Within PBEsol ΔSCF on r2SCAN+rVV10 geometries, a C atom (bonded to 3 H and O; one of 4 alike) of intact adsorbed Ti(OMe)4 on pristine molybdenum (110) substrate (surface coverage 0.89 nm⁻²) (remark: not checked against measurements) is found to have a core-level C 1s binding-energy shift (relative to C bonded to 3 H and O in gaseous Ti(OMe)4, after adding the adsorbate-free surface's work function) of -1.02 eV. Within PBEsol ΔSCF on HSE06 geometries, a C atom (bonded to 2 C at 1.64 to 1.65 Å and 1 Si at 1.82 Å; 0.7 Å from the defect's centre; 1.2 Å into the 4H-SiC from the interface) at a Si vacancy (charge -2; 0.7 Å into the 4H-SiC from the interface) in a stack of SiO2/4H-SiC(11-20) (remark: atoms' shifts narrowly missed their lab check; one small model of the interface; atoms move off their sites; not converged with the cell's size) is found to have a core-level C 1s binding-energy shift (relative to the same atom without the defect) of -1.06 eV, an initial-state part of the C 1s shift (relative to the same atom without the defect) of -0.58 eV and a final-state (screening) part of the C 1s shift (relative to the same atom without the defect) of -0.48 eV. Within RPBE ΔSCF on r2SCAN+rVV10 geometries, a C atom (bonded to 3 F and C; one of 2 alike) of intact adsorbed hexafluoroacetylacetone (enol) on clean (110) surface of NiAl (surface coverage 1.08 nm⁻²) (remark: not checked against measurements) is found to have a core-level C 1s binding-energy shift (relative to C bonded to 3 F and C in gaseous Hhfac, a mean over 2 such atoms, after adding the adsorbate-free surface's work function) of -2.56 eV. Within r2SCAN ΔSCF on r2SCAN+rVV10 geometries, a C atom (in C4H10AlO4; bonded to 3 H and O) of the adsorbed product of the step O-AlMe(OiPr)* + O3 → O-Al(OiPr)(OOOMe)* (earlier: AlMe2(OiPr) monomer binds at O-H and loses Me as CH4) on hydroxylated α-Al2O3(0001) surface with 15.3 bridging OH groups per nm² (surface coverage 0.73 nm⁻²) (remark: not checked against measurements; the product may have lower forms) is found to have a core-level C 1s binding-energy shift (relative to C bonded to 3 H and Al in gaseous AlMe2(OiPr)) of 1.38 eV, an initial-state part of the C 1s shift (relative to C bonded to 3 H and Al in gaseous AlMe2(OiPr)) of 1.71 eV and a final-state (screening) part of the C 1s shift (relative to C bonded to 3 H and Al in gaseous AlMe2(OiPr)) of -0.33 eV. Within r2SCAN ΔSCF on r2SCAN+rVV10 geometries, a C atom (bonded to 2 H, C and Zn) of intact adsorbed ZnEt2 on clean NiSi(010) (Pnma setting, b the shortest axis) (surface coverage 0.44 nm⁻²) (remark: not checked against measurements; the thin slab distorts; the surface is metastable, as it has a lower form; at best metastable, as a reacted form is lower) is found to have a core-level C 1s binding-energy shift (relative to C bonded to 2 H, C and Zn in gaseous ZnEt2, after adding the adsorbate-free surface's work function) of -1.61 eV, an initial-state part of the C 1s shift (relative to C bonded to 2 H, C and Zn in gaseous ZnEt2, after adding the adsorbate-free surface's work function) of 0.98 eV and a final-state (screening) part of the C 1s shift (relative to C bonded to 2 H, C and Zn in gaseous ZnEt2, after adding the adsorbate-free surface's work function) of -2.59 eV. Within r2SCAN ΔSCF on r2SCAN+rVV10 geometries, a C atom (bonded to H and 2 C, and to Ti of the surface) of intact adsorbed RuCp2 on clean C54-TiSi2(001) slab (surface coverage 0.64 nm⁻²) (remark: not checked against measurements; the thin slab distorts; the surface is metastable, as it has a lower form; partly dissociated, with a bond stretched by over 18%; a bond of the surface opens) is found to have a core-level C 1s binding-energy shift (relative to C bonded to H, 2 C and Ru in gaseous RuCp2, after adding the adsorbate-free surface's work function) of -2.63 eV, an initial-state part of the C 1s shift (relative to C bonded to H, 2 C and Ru in gaseous RuCp2, after adding the adsorbate-free surface's work function) of -0.43 eV and a final-state (screening) part of the C 1s shift (relative to C bonded to H, 2 C and Ru in gaseous RuCp2, after adding the adsorbate-free surface's work function) of -2.20 eV. Within PBEsol ΔSCF on r2SCAN+rVV10 geometries, a C atom (bonded to H and 2 C; C-C 1.38 to 1.39 Å; one of 2 alike) of intact adsorbed pyridine on clean (10-10) surface of AlN (surface coverage 1.08 nm⁻²) (remark: not checked against measurements; less sure, as electrons probably drifted into a level that the hole pulls down) is found to have a core-level C 1s binding-energy shift (relative to C bonded to H and 2 C in gaseous pyridine, the lower in binding energy of 2 such) of 0.12 eV. Within PBEsol ΔSCF on r2SCAN+rVV10 geometries, a C atom (in C2H6Si; bonded to 3 H and Si; one of 2 alike) of the adsorbed product of the step SiMe3* → SiMe2* + Me* (earlier: SiMe3(NMe2) dissociates at its bond to NMe2) on pristine rhodium (111) substrate (surface coverage 1.01 nm⁻²) (remark: not checked against measurements; the product may have lower forms) is found to have a core-level C 1s binding-energy shift (relative to C bonded to 3 H and Si in gaseous SiMe3(NMe2), after adding the adsorbate-free surface's work function) of -0.84 eV. Within HSE06 ΔSCF on r2SCAN geometries, a defect pair of a Ti-for-Si substitution and an O-for-C substitution in 4H-SiC (space group P63mc) (4H polytype, charge 0, on the C site with 4 Si at 1.88 to 1.90 Å and the Si site with 4 C at 1.88 to 1.89 Å, atom: C with 3 Si at 1.86 to 1.88 Å and 1 Ti at 2.00 Å, 2.0 Å from the defect) (remark: such values missed their lab check; the ground state's spin is unsure) is found to have a core-level C 1s binding-energy shift (relative to the same site in the perfect crystal) of -0.48 eV and a core-level C 1s binding-energy shift (relative to the mean over C's sites in the perfect crystal) of -0.51 eV. A C atom (in a molecule with no bond to the surface; bonded to H, 2 C and Ru; C-C 1.44 to 1.52 Å, C-Ru 2.16 Å; one of 4 alike) of intact adsorbed (benzene)(1,3-cyclohexadiene)ruthenium on OH-terminated α-cristobalite SiO2(101) bearing 4.9 single Si–OH groups per square nanometer (surface coverage 0.61 nm⁻²) was studied in HSE06 ΔSCF on r2SCAN+rVV10 geometries (remark: not checked against measurements), where its core-level C 1s binding-energy shift (relative to C bonded to H, 2 C and Ru in gaseous Ru(C6H6)(chd), a mean over 4 such atoms) equals -0.07 eV. A C atom (in C4H11O3Si; bonded to 3 H and C; one of 2 alike) of the adsorbed product of the step O-Si(OEt)3* + H2O → O-Si(OH)(OEt)2* + EtOH (earlier: Si(OEt)4 binds at O-H and loses OEt as EtOH) on a-InGaZnO4 (6.9 OH/nm²) (surface coverage 0.86 nm⁻²) was studied in PBEsol ΔSCF on r2SCAN+rVV10 geometries (remark: not checked against measurements; one small patch, and a learned potential made the glass; the surface is metastable, as it has a lower form; the product may have lower forms), where its core-level C 1s binding-energy shift (relative to C bonded to 3 H and C in gaseous Si(OEt)4) equals -1.37 eV. Within r2SCAN ΔSCF on r2SCAN+rVV10 geometries, a C atom (in C2H6N; bonded to 3 H and N; one of 2 alike) of the adsorbed product of the step Ti(NMe2)4 → Ti(NMe2)3* + NMe2* on pristine tungsten (110) substrate (surface coverage 0.88 nm⁻²) (remark: not checked against measurements; the product may have lower forms) is found to have a core-level C 1s binding-energy shift (relative to C bonded to 3 H and N in gaseous Ti(NMe2)4, a mean over 8 such atoms, after adding the adsorbate-free surface's work function) of -0.58 eV, an initial-state part of the C 1s shift (relative to C bonded to 3 H and N in gaseous Ti(NMe2)4, a mean over 8 such atoms, after adding the adsorbate-free surface's work function) of 1.85 eV and a final-state (screening) part of the C 1s shift (relative to C bonded to 3 H and N in gaseous Ti(NMe2)4, a mean over 8 such atoms, after adding the adsorbate-free surface's work function) of -2.43 eV. Within HSE06 ΔSCF on r2SCAN+rVV10 geometries, a C atom (bonded to O and Ru; one of 2 alike) of intact adsorbed RuCpEt(CO)2 on hydroxylated monoclinic ZrO2(-111), with 4.5 bridging OH per nm² (coverage 0.75 per nm²) (remark: not checked against measurements) is found to have a core-level C 1s binding-energy shift (relative to C bonded to O and Ru in gaseous RuCpEt(CO)2) of -0.28 eV. Within PBEsol ΔSCF on r2SCAN+rVV10 geometries, a C atom (in C8H24N4Ta; bonded to 3 H and N; one of 8 alike) of reacted Ta(NMe2)5 (split into C8H24N4Ta (on Ru) and C2H6N (on Ru)) on pristine ruthenium (0001) substrate (surface coverage 0.99 nm⁻²) (remark: not checked against measurements; other products may be lower) is found to have a core-level C 1s binding-energy shift (relative to C bonded to 3 H and N in gaseous Ta(NMe2)5, after adding the adsorbate-free surface's work function) of 0.10 eV. Within PBEsol ΔSCF on r2SCAN+rVV10 geometries, a C atom (in C2H5S; bonded to 2 H, C and S) of reacted EtSH (split into C2H5S (on Si) and H (on Si)) on bare Si(111), with adatoms and rest atoms (2×2) (coverage 0.65 per nm²) (remark: not checked against measurements; the real surface's full reconstruction is left out; other products may be lower) is found to have a core-level C 1s binding-energy shift (relative to C bonded to 2 H, C and S in gaseous EtSH) of -1.68 eV. Within r2SCAN ΔSCF on r2SCAN+rVV10 geometries, a C atom (in C6H15O3Ti; bonded to 3 H and C; one of 4 alike) of the adsorbed product of the step O-Ti(OiPr)3* + H2O → O-Ti(OH)(OiPr)2* + iPrOH (earlier: Ti(OiPr)4 binds at O-H and loses OiPr as iPrOH) on amorphous Ta2O5 with 4.7 OH per nm² (coverage 0.79 per nm²) (remark: not checked against measurements; one small patch, and a learned potential made the glass; the surface is metastable, as it has a lower form; the product may have lower forms) is found to have a core-level C 1s binding-energy shift (relative to C bonded to 3 H and C in gaseous Ti(OiPr)4) of -0.98 eV, an initial-state part of the C 1s shift (relative to C bonded to 3 H and C in gaseous Ti(OiPr)4) of -0.20 eV and a final-state (screening) part of the C 1s shift (relative to C bonded to 3 H and C in gaseous Ti(OiPr)4) of -0.78 eV. A C atom (in C3H7Cl2Si; bonded to 2 H and 2 C) of reacted Si(nPr)Cl3 (split into C3H7Cl2Si (on Cu and O) and Cl (on Cu)) on clean (111) surface of Cu2O (surface coverage 0.81 nm⁻²) was studied in HSE06 ΔSCF on r2SCAN+rVV10 geometries (remark: not checked against measurements; another termination may be more stable; the surface is metastable, as it has a lower form; includes a rearrangement of the slab; other products may be lower), where its core-level C 1s binding-energy shift (relative to C bonded to 2 H and 2 C in gaseous Si(nPr)Cl3) equals -0.58 eV. Within HSE06 ΔSCF on r2SCAN+rVV10 geometries, a C atom (bonded to 2 H and 2 C; one of 2 alike) of intact adsorbed Ru(EtCp)2 on bare Ge(100), with buckled dimers (p(2×2)) (coverage 0.78 per nm²) (remark: not checked against measurements; partly dissociated, with a bond stretched by over 18%) is found to have a core-level C 1s binding-energy shift (relative to C bonded to 2 H and 2 C in gaseous Ru(EtCp)2) of -0.34 eV. A C atom (bonded to 3 H and N; C-N 1.45 Å; one of 7 alike) of intact adsorbed Zr(NMe2)4 on clean monoclinic HfO2(-111) slab (surface coverage 0.76 nm⁻²) was studied in r2SCAN ΔSCF on r2SCAN+rVV10 geometries (remark: not checked against measurements), where its core-level C 1s binding-energy shift (relative to C bonded to 3 H and N in gaseous Zr(NMe2)4, a mean over 8 such atoms) equals -0.30 eV, its initial-state part of the C 1s shift (relative to C bonded to 3 H and N in gaseous Zr(NMe2)4, a mean over 8 such atoms) equals 0.63 eV and its final-state (screening) part of the C 1s shift (relative to C bonded to 3 H and N in gaseous Zr(NMe2)4, a mean over 8 such atoms) equals -0.93 eV. Within PBEsol ΔSCF on r2SCAN+rVV10 geometries, a C atom (in C9H21O3Ti; bonded to 3 H and C; one of 6 alike) of the adsorbed product of the step O-H* + Ti(OiPr)4 → O-Ti(OiPr)3* + iPrOH on hydroxylated wurtzite ZnO(0001), with 5.6 bridging OH per nm² (coverage 0.92 per nm²) (remark: not checked against measurements; the slab has an unscreened polarization field; the product may have lower forms) is found to have a core-level C 1s binding-energy shift (relative to C bonded to 3 H and C in gaseous Ti(OiPr)4) of -2.35 eV. Within r2SCAN ΔSCF on r2SCAN+rVV10 geometries, a C atom (bonded to O and Ru) of intact adsorbed tricarbonyl(1,3-cyclohexadiene)ruthenium on pristine copper (111) substrate (surface coverage 1.14 nm⁻²) (remark: not checked against measurements; partly dissociated, with a bond stretched by over 18%; at best metastable, as a reacted form is lower) is found to have a core-level C 1s binding-energy shift (relative to C bonded to O and Ru in gaseous Ru(chd)(CO)3, after adding the adsorbate-free surface's work function) of -1.79 eV and an initial-state part of the C 1s shift (relative to C bonded to O and Ru in gaseous Ru(chd)(CO)3, after adding the adsorbate-free surface's work function) of 0.63 eV. A C atom (in CH4GaO; bonded to 3 H and Ga) of the adsorbed product of the step O-GaMe2* + H2O → O-GaMe(OH)* + CH4 (earlier: GaMe3 binds at O-H and loses Me as CH4) on hydroxylated bixbyite In2O3(111) surface with 3.4 bridging OH groups per nm² (surface coverage 0.56 nm⁻²) was studied in HSE06 ΔSCF on r2SCAN+rVV10 geometries (remark: not checked against measurements; the product may have lower forms), where its core-level C 1s binding-energy shift (relative to C bonded to 3 H and Ga in gaseous GaMe3) equals -1.15 eV. A defect pair of the H interstitial and a C-for-B substitution in h-BN (space group P63/mmc) (at the measured lattice, charge 0, atom: C with 1 H at 1.09 Å and 3 N at 1.48 Å, part of the defect) was studied in HSE06 ΔSCF on r2SCAN geometries (remark: such values missed their lab check), where its core-level C 1s binding-energy shift (relative to C on N's site at charge -1) equals 8.08 eV. A C atom (bonded to H, 2 C and Co; one of 5 alike) of intact adsorbed CoCp(CO)2 on clean CoSi2(111) with the surface stacking sequence Si/Co/Si (surface coverage 0.91 nm⁻²) was studied in RPBE ΔSCF on r2SCAN+rVV10 geometries (remark: not checked against measurements; partly dissociated, with a bond stretched by over 18%), where its core-level C 1s binding-energy shift (relative to C bonded to H, 2 C and Co in gaseous CoCp(CO)2, after adding the adsorbate-free surface's work function) equals -1.12 eV. A C atom (in C4H10AlO; bonded to H, O and 2 C) of the adsorbed product of the step AlMe2(OiPr) → AlMe(OiPr)* + Me* on bare Pt(111) (coverage 0.94 per nm²) was studied in r2SCAN ΔSCF on r2SCAN+rVV10 geometries (remark: not checked against measurements; the program warned about the relaxation's electronic state; the product may have lower forms), where its core-level C 1s binding-energy shift (relative to C bonded to H, O and 2 C in gaseous AlMe2(OiPr), after adding the adsorbate-free surface's work function) equals -0.68 eV, its initial-state part of the C 1s shift (relative to C bonded to H, O and 2 C in gaseous AlMe2(OiPr), after adding the adsorbate-free surface's work function) equals 1.46 eV and its final-state (screening) part of the C 1s shift (relative to C bonded to H, O and 2 C in gaseous AlMe2(OiPr), after adding the adsorbate-free surface's work function) equals -2.14 eV. Within PBEsol ΔSCF on r2SCAN+rVV10 geometries, a C atom (in C9H17N2Zr; bonded to 3 H and N; one of 4 alike) of the adsorbed product of the step Si-H* + ZrCp(NMe2)3 → Si-Zr(C5H5)(NMe2)2* + HNMe2 on Si0.5Ge0.5(100)-2×1 with 1 ML of H (one on every dimer atom) (surface coverage 0.82 nm⁻²) (remark: not checked against measurements; one random arrangement of the alloy; the product may have lower forms) is found to have a core-level C 1s binding-energy shift (relative to C bonded to 3 H and N in gaseous ZrCp(NMe2)3) of -0.40 eV. Within RPBE ΔSCF on r2SCAN+rVV10 geometries, a C atom (in C9H17N2Zr; bonded to 3 H and N; one of 4 alike) of reacted ZrCp(NMe2)3 (split into C9H17N2Zr (on Ir) and C2H6N (on Ir)) on bare Ir(111) (coverage 0.98 per nm²) (remark: not checked against measurements; other products may be lower) is found to have a core-level C 1s binding-energy shift (relative to C bonded to 3 H and N in gaseous ZrCp(NMe2)3, after adding the adsorbate-free surface's work function) of -0.21 eV. A C atom (in C3H8O2Ti; bonded to H, O and 2 C) of the adsorbed product of the step (O)2Ti(OiPr)2* + H2O → (O)2Ti(OH)(OiPr)* + iPrOH (earlier: Ti(OiPr)4 binds at O-H and loses OiPr as iPrOH, then the grafted group loses OiPr as iPrOH to another O-H) on hydroxylated anatase TiO2(001) surface (4.7 terminal OH/nm²) (surface coverage 0.78 nm⁻²) was studied in r2SCAN ΔSCF on r2SCAN+rVV10 geometries (remark: not checked against measurements; the real surface's full reconstruction is left out; the product may have lower forms), where its core-level C 1s binding-energy shift (relative to C bonded to H, O and 2 C in gaseous Ti(OiPr)4) equals -0.16 eV, its initial-state part of the C 1s shift (relative to C bonded to H, O and 2 C in gaseous Ti(OiPr)4) equals 0.70 eV and its final-state (screening) part of the C 1s shift (relative to C bonded to H, O and 2 C in gaseous Ti(OiPr)4) equals -0.86 eV. A C atom (bonded to H, O and 2 C) of intact adsorbed iPrOH on clean (10-10) surface of GaN (surface coverage 1.01 nm⁻²) was studied in PBEsol ΔSCF on r2SCAN+rVV10 geometries (remark: not checked against measurements; at best metastable, as a reacted form is lower), where its core-level C 1s binding-energy shift (relative to C bonded to H, O and 2 C in gaseous iPrOH) equals -0.58 eV. Within PBEsol ΔSCF on r2SCAN+rVV10 geometries, a C atom (in C2H6N; bonded to 3 H and N; 1.7 Å above the adsorbate-free surface's top heavy atom) of reacted Ti(NMe2)4 (split into C6H18N3Ti (on N and Si) and C2H6N (on Si)) on bare β-Si3N4(0001) (coverage 0.67 per nm²) (remark: not checked against measurements; the surface is metastable, as it has a lower form; other products may be lower) is found to have a core-level C 1s binding-energy shift (relative to C bonded to 3 H and N in gaseous Ti(NMe2)4, a mean over 8 such atoms) of -0.42 eV. Within HSE06 ΔSCF on r2SCAN+rVV10 geometries, a C atom (in C5H7O2; bonded to O and 2 C; one of 2 alike) of reacted acetylacetone (enol) (split into C5H7O2 (on La) and H (on O)) on pristine hexagonal La2O3(0001) (surface coverage 0.83 nm⁻²) (remark: not checked against measurements; other products may be lower; a little less sure, as it converged slowly) is found to have a core-level C 1s binding-energy shift (relative to C bonded to O and 2 C in gaseous Hacac, C-O 1.25 Å, C-C 1.43 to 1.50 Å) of -1.09 eV. A C atom (in C9H21O3Ti; bonded to 3 H and C; one of 6 alike) of the adsorbed product of the step O-H* + Ti(OiPr)4 → O-Ti(OiPr)3* + iPrOH on hydroxylated (010) surface of β-Ga2O3 with OH densities of 5.8 nm⁻² (terminal) and 5.8 nm⁻² (bridging) (surface coverage 0.73 nm⁻²) was studied in HSE06 ΔSCF on r2SCAN+rVV10 geometries (remark: not checked against measurements; the product may have lower forms), where its core-level C 1s binding-energy shift (relative to C bonded to 3 H and C in gaseous Ti(OiPr)4) equals -0.28 eV.